DFT results

Pd_Cu in hexagonal CuCNS (P6₃mc) (on 1 of 8 sublattice sites) was studied in DFT-r2SCAN (remark: doubtful: the moment doesn't fit the electron count, so bands are partly filled on this k-mesh), where its total magnetization of the cell equals 0.500 μB and its maximum site-projected spin moment equals 0.193 μB.
Within DFT-r2SCAN, the (100) surface plane of tetragonal ScZrTi₂P₂ (I4mm) (7.3 Å thin film) is found to have an electronic density of states near the Fermi level (within about 0.2 eV) of 0.935 states/eV per atom.